Computed values

4H-silicon carbide, Al–vacancy defect pair (Al_Si–Va_Si), on a hexagonal Si lattice site and a quasi-cubic Si lattice site, respectively, total spin moment 3 μB in the -2 charge state and 2 μB in the -3 charge state
functional: HISS
remark: the spin is unsure; the pair isn't bound at some charges; such values missed their lab check
free-to-bound emission linewidth at 0 K (hole capture in charge state -3): 0.41 eV

amorphous In-Ga oxide (In:Ga = 1:1), In atom (bonded to 5 O; 3.71 Å from the defect) at interstitial H (charge -1; as a hydroxyl; nearest metals Ga at 2.4 Å, In at 2.7 Å, In at 2.8 Å, Ga at 3.0 Å and Ga at 3.1 Å)
functional: LAK on r²SCAN geometries
remark: such values missed their lab check, which had only other elements; a learned potential made the glass; it may ionize in a larger cell; metals trap two of the electrons, and in HSE06 such forms are almost never as stable as charge +1
C_Q(¹¹⁵In): 253 MHz

polar orthorhombic (Pca21) ZrO2 with Al on 6.25% of the cation sites and H on 3.12% of the anion sites, stress-free, one quasi-random Zr30Al2O62H2 cell
functional: r²SCAN+rVV10
cell volume per cation: 33.43 Å^3
mean polar displacement of the anions from their fluorite sites: 0.258 Å

In-Ga-O in the amorphous phase (In:Ga at. ratio 2:1), 12 non-hydroxyl O atoms (those within 4 Å of the defect) at interstitial H (charge -1; as a hydroxyl; nearest metals In at 2.1 Å, In at 2.4 Å, In at 2.4 Å, In at 2.7 Å and In at 2.8 Å)
functional: r²SCAN
remark: not checked against measurements; a learned potential made the glass; the structure isn't a minimum in HSE06; it may ionize in a larger cell; metals trap two of the electrons, and in HSE06 such forms are almost never as stable as charge +1; without the cell's charged background, about 0.2 eV higher per unit of positive charge
site-averaged initial-state O 1s CLBE shift relative to the same sites without the defect: -0.07 eV

rearranged form of bare C54-TiSi2(001), after adsorbing 0.6 N per nm², reaction N(g) → N(surface), surface unit cell of 1.57 nm²
functional: RPBE//r²SCAN+rVV10
remark: not checked against measurements; a rebuilt layer, which a real surface needn't reach
mean ΔE_rxn from zero up to this coverage: -6.03 eV

fluorine-terminated m-HfO2(-111) with a F surface density of 18.3 nm⁻², ligand transfer F* + Al(CH3)3 → CH3* + AlF(CH3)2, which hands CH3 to a top Hf atom (originally bonded to 5 F and 3 O; already with 2 CH3 in place of as many F), surface unit cell of 1.31 nm²
functional: r²SCAN+rVV10
remark: a surface atom is also pulled from its site; the starting surface has a lower form; the surface is metastable, as it has a lower form
r(C–Hf) for the newly formed bond, product: 2.17 Å

(0001) surface of LaF3, ligand transfer F* + BCl3 → Cl* + BFCl2, which hands Cl to a top La atom (originally bonded to 9 F), surface unit cell of 1.33 nm²
functional: rev-vdW-DF2//r²SCAN+rVV10
remark: r2SCAN+rVV10 missed its lab check on barriers; a more strongly bound state lies off this path
overall energy barrier, desorption included (largest energy rise from any state to any later state): 0.41 eV

a 6-atom Zn cluster on Ta(110), lowest form found, unreacted with the surface
functional: r²SCAN+rVV10
remark: this method missed its lab check; a much lower form may have been missed
Eb = [n E_adatom/slab − E_cluster/slab − (n − 1) E_slab]/n: 0.11 eV
adatom detachment energy (one atom, final state an isolated adatom): 0.15 eV
formation energy per atom with respect to bulk metal: -0.39 eV
Eb = (E_slab + n E_atom − E_cluster/slab)/n: 2.08 eV
energy cost of dividing into two surface-bound clusters with 4 and 2 atoms: 0.20 eV
energy cost of dividing into two surface-bound clusters with 3 and 3 atoms: 0.20 eV

adsorbate-free Ru(0001), band of the antisymmetric deformation of CH3 bonded to three Ru (2 modes per cell) at the reacting site after the step OMe* → O* + CH3* (earlier: OMe is adsorbed alone), 1.0 nm² supercell
functional: rev-vdW-DF2
remark: not checked against measurements; the product may have lower forms
surface-normal component of the infrared intensity per cell: 0.0 km/mol

adsorbate-free Cu(110), Si atom (in SiH3; bonded to 3 H, and to 5 Cu of the surface) of the adsorbed product of the step SiH4 → SiH3* + H*, surface coverage 0.93 nm⁻²
functional: r²SCAN on r²SCAN+rVV10 geometries
remark: the product may have lower forms
Bader effective charge of silicon in the ground state: 1.58 e
Bader charge of Si with the core hole (hole charge included): 0.57 e
Bader electrons gained by the adsorbate upon core-hole creation (overestimates the charge transfer): 1.07

added fluorine atom in amorphous W4N, 2.12, 2.17 and 2.28 Å from nearby tungsten atoms, at one cell's lowest-energy site
functional: r²SCAN
remark: a learned potential made the glass
Bader atomic charge q(F): -0.76 e
estimated fluorine partial volume v_F: 2.1 Å^3
greatest distance moved by a host atom (one of the nitrogen atoms): 1.46 Å

(10-14) surface of MgCl2, ligand transfer Cl* + Hdmae → dmae* + HCl (dmae = 2-dimethylaminoethoxide), which hands dmae to a top Mg atom (originally bonded to 5 Cl), surface unit cell of 1.56 nm²
functional: ωB97M-V//r²SCAN+rVV10
remark: r2SCAN+rVV10 missed its lab check on barriers; a lower path may exist
reaction barrier with respect to the adsorbed reactant: 1.49 eV
transition-state energy relative to the separated reactants: -0.13 eV
reverse barrier height referenced to the adsorbed products: 0.64 eV

4-atom Sn cluster on Si(100)-(2×1):H with one H on each dimer atom, lowest-energy isomer identified, without surface reaction
functional: GGA-PBEsol
remark: the same calculation in r2SCAN+rVV10 missed its lab check; rests on an intact structure that is metastable against reacting with the surface
energy cost of dividing into two surface-bound clusters with 2 and 2 atoms: 1.78 eV

h-BN (P63/mmc), C on B's site next to C on N's site, at the measured lattice, charge -1, C2v symmetry
functional: HSE
C-C bond distance at the defect site: 1.404 Å

Ga-Zn-O in the amorphous phase (Ga:Zn at. ratio 2:1), Ga atom (neighbours O at 1.84, 1.85, 1.86, 1.99 and 2.16 Å; nearest metal Zn at 2.98 Å; 4.64 Å from the defect) at an O vacancy (charge +1; the missing O was bonded to 3 Ga; nearest metals Ga at 1.6 Å, Ga at 2.1 Å, Ga at 2.2 Å, Ga at 3.1 Å and Zn at 3.3 Å)
functional: HSE06 on r²SCAN geometries
remark: a learned potential made the glass; this form is never the stable one in HSE06
s-channel spin population in the atom's projector augmented-wave sphere: 0.002 electrons
p-projected spin density integrated over the atomic PAW sphere: 0.002 electrons
d-orbital spin population in the atom's PAW sphere: 0.001 electrons

clean (10-10) facet of AlN, ordered monolayer of the phosphonic acid C2H7O3P (R-PO(OH)2 → RPO3H* + H*, R = ethyl, H* on a surface anion)
functional: optB88-vdW on rev-vdW-DF2 geometries
remark: this kind of calculation missed its lab check; at one density or more, protons moved, so the layer isn't quite the equation's product; at one density or more, the molecules pull a cation off the surface, and may etch it
grafting density giving the lowest per-molecule energy (of 2.59, 3.24 and 4.32): 3.24 molecules/nm²

elementary step Mo(NH3)P* → MoP* + NH3* on the Mo/N termination of β-Mo2N(001)
functional: r²SCAN+rVV10//rev-vdW-DF2
remark: this method puts whole depositions too far uphill; the program warned about an electronic state
reaction energy at infinite separation of the adsorbed species: 0.21 eV

a-InGaZnO (In:Ga:Zn = 2:3:1), O atom (bonded to 1 In and 2 Ga; 2.99 Å from the defect) at an O vacancy (charge 0; the missing O was bonded to 1 In and 2 Ga; nearest metals Ga at 1.5 Å, In at 1.9 Å, Ga at 2.4 Å, Ga at 3.3 Å and Ga at 3.7 Å)
functional: r²SCAN
remark: such values missed their lab check; a learned potential made the glass
¹⁷O quadrupole coupling C_Q (eQV_zz/h): 2.83 MHz
asymmetry ηQ of the quadrupole coupling tensor: 0.64

Cu/Os(0001) (single adatom)
functional: transition-state theory on RPBE with r²SCAN+rVV10's prefactor
remark: the same calculation in r2SCAN+rVV10 missed its lab check on barriers; only a scale, as the barrier is under 3 kT
site-to-site jump frequency per path along the easiest direction at 250 °C: 1.2e+11 s⁻¹
site-to-site jump frequency per path along the easiest direction at 400 °C: 2.3e+11 s⁻¹

ZrO2/SiO2 bilayer on (001) silicon, O atom (bonded to 2 Si at 1.64 to 1.66 Å with an angle of 142°; 3.2 Å from the defect's centre; at the Si/SiO2 interface at the channel's upper face) at interstitial H (charge -1; 2.8 Å into the amorphous SiO2 from the Si/SiO2 interface at the channel's upper face) in a stack
functional: HSE
remark: one small model of the interface; atoms move off their sites
IAO atomic charge of oxygen in the electronic ground state: -0.89 e

N on O's site near the interface of SiO2 on the polar faces of Al0.25Ga0.75N, 1.2 Å into the amorphous SiO2 from interface 2, the N face, (000-1), of Al0.25Ga0.75N against SiO2, at a site bonded to 2 Si
functional: r²SCAN
remark: one site in one model; includes a wider rearrangement of the stack; not converged with the cell's size; the same calculation in HSE06 missed its lab check
trap energy ET − EV for the +2/+1 transition, with respect to the Al0.25Ga0.75N valence band: 0.10 eV
trap energy ET − EV for the +1/-1 transition, with respect to the Al0.25Ga0.75N valence band: 1.71 eV

Cl-loss channel forming LaCl(NiPr2)⁻ in DEA to gaseous LaCl2(NiPr2)
functional: B2GP-PLYP-D3(BJ)//ωB97X-D3(BJ)
remark: not checked against measurements
0 K thermochemical threshold energy: 4.61 eV

surface reaction CH3CH2OH_ads → CH3CHOH_ads + H_ads on single-crystal Pt(111)
functional: RPBE//rev-vdW-DF2
TS energy vs. gas-phase reactant: 0.75 eV

In-Ga-O in the amorphous phase (In:Ga at. ratio 1:2), O atom (bonded to 1 In and 2 Ga at 1.83 to 2.09 Å) (the 2nd highest in coupling of 3 such), melt-quench model no. 6, without defects
functional: r²SCAN with semicore states
remark: such values missed their lab check; a learned potential made the glass
¹⁷O quadrupole coupling C_Q (eQV_zz/h): 5.50 MHz

gas-phase dissociation VCl3(NEt2)⁻ → VCl3 + NEt2⁻
functional: ωB97M-V//ωB97X-D3(BJ)
remark: not checked against measurements
energy change on dissociation at 0 K: 4.99 eV

1T-PtSe2-monolayer-supported Fe4 cluster, lowest-energy isomer identified, without surface reaction
functional: GGA-PBEsol
remark: the same calculation in r2SCAN+rVV10 missed its lab check; rests on an intact structure that is metastable against reacting with the surface
Eb = [n E_adatom/slab − E_cluster/slab − (n − 1) E_slab]/n: 0.77 eV
adatom detachment energy (one atom, final state an isolated adatom): 1.37 eV
formation energy per atom with respect to bulk metal: 2.06 eV
Eb = (E_slab + n E_atom − E_cluster/slab)/n: 3.59 eV

O vacancy with added H near the interface of SiO2 on the polar faces of GaN, interface 1 between GaN (Ga face, (0001)) and amorphous SiO2, 5.8 Å into the SiO2
functional: HSE
remark: one site in one model; this method missed its lab check
trap energy ET − EV for the +1/-1 transition, with respect to the GaN valence band: 3.10 eV

hydroxylated α-cristobalite SiO2(101) (4.9 OH/nm², single silanols), etch step (*NH)Si(CH3)3 + HCl(g) → *NH2 + SiCl(CH3)3(g) (HCl breaking the last Si-N back bond), 1.63 nm² supercell
functional: RPBE//r²SCAN+rVV10
remark: r2SCAN+rVV10 missed its lab check on barriers; a higher saddle may lie on the way; the saddle covers only a later part of the step; the saddle covers only part of the step
reverse activation barrier with respect to the adsorbed final state: 1.26 eV

clean α-Al2O3(0001) surface, reaction Al(SCH3)2* + CH3SH(g) → Al(SCH3)3* + H* (on O) at a top Al atom (originally bonded to 3 O), surface unit cell of 1.37 nm²
functional: rev-vdW-DF2//r²SCAN+rVV10
remark: not checked against measurements
ΔE of ligand uptake: -2.44 eV

adsorbate-free Co(0001), surface Co atom (bonded to 9 Co, and to Si of the adsorbate; level with the adsorbate-free surface's top heavy atom; one of 3 alike) beside the adsorbed product of the step SiHMe3 → SiMe3* + H*, surface coverage 1.19 nm⁻²
functional: r²SCAN ΔSCF on r²SCAN+rVV10 geometries
remark: its lab check passed, but had no case like this; its calibration, in a metal, may not carry over; the product may have lower forms; about the mean of a spin-split line
Co 2p3/2 binding energy (referenced to the Fermi level, calibrated to one measured line): 778.35 eV

Ga-Zn-O in the amorphous phase (Ga:Zn at. ratio 1:5), O atom (bonded to 1 Ga and 3 Zn; 2.97 Å from the defect) at an O vacancy holding two H (charge +2; as one H on metal and a hydroxyl; the missing O was bonded to 1 Ga and 3 Zn; nearest metals Ga at 1.8 Å, Zn at 1.9 Å, Zn at 2.5 Å, Ga at 3.2 Å and Zn at 3.2 Å)
functional: LAK on r²SCAN geometries
remark: such values missed their lab check; a learned potential made the glass
¹⁷O quadrupole coupling C_Q (eQV_zz/h): 3.63 MHz

the reaction RhCp(CO)2* + O* → Rh(cyclo[CCHCHCHCH])(CO)2* + OH* on Rh(100)
functional: harmonic transition-state theory on r²SCAN+rVV10//rev-vdW-DF2
remark: the same calculation in rev-vdW-DF2 missed its lab check on barriers; an adsorbate's ring lies on the surface, and has nearly left its metal
log10 of the site-normalized forward rate constant in s⁻¹ at unit coverages, 200 °C: -1.8
log10 of the site-normalized forward rate constant in s⁻¹ at unit coverages, 300 °C: 0.8
log10 of the site-normalized forward rate constant in s⁻¹ at unit coverages, 400 °C: 2.6
log10 of the site-normalized backward rate constant in s⁻¹ at unit coverages, 300 °C: -4.7